{"compound": "NaRb3H4", "space_group": "Pmmm", "system": "Pmm2 order", "method": "r2SCAN", "atomic volume [Å3/atom]": 23.8}